Calculated properties

r2SCAN meta-GGA gives an In atom (bonded to 6 O; 3.27 Å from the defect) at an O vacancy with one H 2.6 Å away (charge -1; as H on metal; the missing O was bonded to 3 In; the metals nearest to the vacant site are In at 1.5 Å, In at 2.0 Å, In at 2.3 Å, Ga at 3.1 Å and Zn at 3.2 Å) in a-In–Ga–Zn–O with cation ratio In:Ga:Zn = 2:3:1 (remark: such values missed their lab check, which had only other elements; a learned potential made the glass; metals trap two of the electrons, and in HSE06 such forms are almost never as stable as charge +1; the sign means little, as η is near 1) a nuclear quadrupole interaction constant C_Q(¹¹⁵In) of 149 MHz and an EFG asymmetry parameter η of 0.95.
LAK on r2SCAN geometries gives an In atom (bonded to 5 O; 3.64 Å from the defect) at an O vacancy (charge +2; the missing O was bonded to 2 In and 1 Zn; nearest metals In at 2.4 Å, Zn at 2.6 Å, In at 2.8 Å, In at 3.0 Å and In at 3.1 Å) in amorphous In-Zn oxide (In:Zn = 2:1) (remark: such values missed their lab check, which had only other elements; a learned potential made the glass) a nuclear quadrupole interaction constant C_Q(¹¹⁵In) of -228 MHz.
r2SCAN meta-GGA gives an In atom (bonded to 6 O; 3.17 Å from the defect) at interstitial H (charge -1; as H on metal; nearest metals In at 1.9 Å, In at 2.3 Å, Ga at 3.0 Å, Ga at 3.1 Å and In at 3.2 Å) in a-InGaO (In:Ga = 2:1) (remark: such values missed their lab check, which had only other elements; a learned potential made the glass; usually not the lowest form at this charge) a nuclear quadrupole interaction constant C_Q(¹¹⁵In) of 205 MHz and an EFG asymmetry parameter η of 0.42.
HSE06 on r2SCAN geometries gives an In atom (bonded to 5 O at 2.03 to 2.36 Å) in a-InZnO (In:Zn = 1:1) (defect-free, quenched sample 5) (remark: such values missed their lab check, which had only other elements; a learned potential made the glass) a nuclear quadrupole interaction constant C_Q(¹¹⁵In) of -352 MHz.
r2SCAN meta-GGA gives an In atom (bonded to 6 O; 2.73 Å from the defect) at an O vacancy holding two H (charge +2; as one H on metal and a hydroxyl; the missing O was bonded to 2 In and 1 Zn; nearest metals Zn at 1.9 Å, In at 2.3 Å, In at 2.5 Å, Zn at 2.7 Å and In at 3.4 Å) in a-InZnO (In:Zn = 5:1) (remark: such values missed their lab check, which had only other elements; a learned potential made the glass) a nuclear quadrupole interaction constant C_Q(¹¹⁵In) of 200 MHz and an EFG asymmetry parameter η of 0.42.
HSE06 on r2SCAN geometries predicts that an In atom (neighbours O at 2.07, 2.13, 2.15, 2.17 and 2.17 Å; nearest metal Ga at 3.08 Å; 3.81 Å from the defect) at interstitial H (charge +1; as a hydroxyl; nearest metals Zn at 2.6 Å, In at 2.6 Å, In at 2.7 Å, Zn at 2.9 Å and Ga at 3.2 Å) in amorphous InGaZnO4 (cooled at 270 K/ps) (remark: such values missed their lab check, which had only other elements; a learned potential made the glass; includes a lasting rearrangement of the glass) has a nuclear quadrupole interaction constant C_Q(¹¹⁵In) of 179 MHz and an EFG asymmetry parameter η of 0.27.
r2SCAN meta-GGA predicts that an In atom (bonded to 5 O; to 6 O without the defect; 2.37 Å from the defect) at an O vacancy (charge +2; the missing O was bonded to 3 In and 1 Zn; nearest metals In at 2.2 Å, In at 2.4 Å, Zn at 2.7 Å, In at 2.7 Å and Zn at 2.9 Å) in a-In–Ga–Zn–O with cation ratio In:Ga:Zn = 3:1:1 (remark: such values missed their lab check, which had only other elements; a learned potential made the glass) has a nuclear quadrupole interaction constant C_Q(¹¹⁵In) of -122 MHz and an EFG asymmetry parameter η of 0.61.
r2SCAN meta-GGA gives an In atom (bonded to 6 O at 2.11 to 2.37 Å) in a-In–Ga–Zn–O with cation ratio In:Ga:Zn = 3:2:1 (defect-free, quenched sample 6) (remark: such values missed their lab check, which had only other elements; a learned potential made the glass) a nuclear quadrupole interaction constant C_Q(¹¹⁵In) of 199 MHz and an EFG asymmetry parameter η of 0.20.
r2SCAN meta-GGA predicts that an In atom (bonded to 6 O at 2.15 to 2.38 Å) in amorphous In-Zn oxide (In:Zn = 1:2) (defect-free, quenched sample 4) (remark: such values missed their lab check, which had only other elements; a learned potential made the glass) has a nuclear quadrupole interaction constant C_Q(¹¹⁵In) of -105 MHz and an EFG asymmetry parameter η of 0.88.
LAK on r2SCAN geometries gives an In atom (bonded to 5 O; 3.94 Å from the defect) at an O vacancy holding one H (charge +1; as H on metal; the missing O was bonded to 3 In and 1 Zn; nearest metals In at 2.2 Å, In at 2.3 Å, Zn at 2.7 Å, In at 2.7 Å and Zn at 3.6 Å) in a-In–Ga–Zn–O with cation ratio In:Ga:Zn = 10:1:1 (remark: such values missed their lab check, which had only other elements; a learned potential made the glass) a nuclear quadrupole interaction constant C_Q(¹¹⁵In) of 178 MHz.
HSE06 on r2SCAN geometries gives an In atom (bonded to 4 O at 2.06 to 2.09 Å) in amorphous In-Ga-Zn oxide (In:Ga:Zn = 4:1:1) (defect-free, quenched sample 7) (remark: such values missed their lab check, which had only other elements; a learned potential made the glass) a nuclear quadrupole interaction constant C_Q(¹¹⁵In) of -176 MHz.
r2SCAN meta-GGA predicts that an In atom (bonded to 5 O at 2.08 to 2.28 Å) in amorphous In-Ga oxide (In:Ga = 3:1) (defect-free, quenched sample 5) (remark: such values missed their lab check, which had only other elements; a learned potential made the glass) has a nuclear quadrupole interaction constant C_Q(¹¹⁵In) of 141 MHz and an EFG asymmetry parameter η of 0.22.
LAK on r2SCAN geometries predicts that an In atom (with a share of the trapped electrons; neighbours O at 2.05, 2.18 and 2.21 Å; nearest metal In at 2.90 Å; 2.69 Å from the defect) at an O vacancy holding one H (charge -1; as H on metal; the missing O was bonded to 1 In and 2 Zn; nearest metals Zn at 1.9 Å, Zn at 2.0 Å, In at 2.4 Å, In at 2.7 Å and Zn at 2.8 Å) in a-In–Ga–Zn–O with cation ratio In:Ga:Zn = 5:1:6 (remark: such values missed their lab check, which had only other elements; a learned potential made the glass; metals trap two of the electrons, and in HSE06 such forms are almost never as stable as charge +1) has a nuclear quadrupole interaction constant C_Q(¹¹⁵In) of -270 MHz and an EFG asymmetry parameter η of 0.87.
HSE06 on r2SCAN geometries gives an In atom (bonded to 6 O at 2.10 to 2.32 Å) in a-In–Ga–Zn–O with cation ratio In:Ga:Zn = 1:4:1 (defect-free, quenched sample 4) (remark: such values missed their lab check, which had only other elements; a learned potential made the glass) a nuclear quadrupole interaction constant C_Q(¹¹⁵In) of 171 MHz.
r2SCAN meta-GGA gives an In atom (bonded to 5 O; 3.45 Å from the defect) at an O vacancy (charge 0; the missing O was bonded to 3 Ga; nearest metals Ga at 1.4 Å, Ga at 1.9 Å, Ga at 2.3 Å, In at 3.4 Å and Ga at 3.7 Å) in a-InGaO (In:Ga = 1:1) (remark: such values missed their lab check, which had only other elements; a learned potential made the glass) a nuclear quadrupole interaction constant C_Q(¹¹⁵In) of -146 MHz and an EFG asymmetry parameter η of 0.84.